| crystal | space group | method | result |
|---|---|---|---|
| CuPt4Ni3 | Pmma | r²SCAN | nickel 3d density of states at the Fermi energy per eV per nickel atom 1.16; platinum 5d density of states at the Fermi energy per eV per platinum atom 0.65; copper 3d density of states at the Fermi energy per eV per copper atom 0.27 |
| Sr4CuFe3O12 | Im-3m | r2SCAN+U | strontium 4d density of states at the Fermi energy per eV per strontium atom 0.018; copper 3d density of states at the Fermi energy per eV per copper atom 0.31; iron 3d density of states at the Fermi energy per eV per iron atom 0.10; oxygen 2p density of states at the Fermi energy per eV per oxygen atom 0.48 |
| CuYAs2 | I4/mmm | r²SCAN | yttrium 4d density of states at the Fermi energy per eV per yttrium atom 0.12; copper 3d density of states at the Fermi energy per eV per copper atom 0.093; arsenic 4s density of states at the Fermi energy per eV per arsenic atom 0.019; arsenic 4p density of states at the Fermi energy per eV per arsenic atom 0.23 |
| Ga3RuTm | Pm-3m | r²SCAN | thulium 5d density of states at the Fermi energy per eV per thulium atom 0.30; ruthenium 4d density of states at the Fermi energy per eV per ruthenium atom 0.55; gallium 4s density of states at the Fermi energy per eV per gallium atom 0.034; gallium 4p density of states at the Fermi energy per eV per gallium atom 0.17 |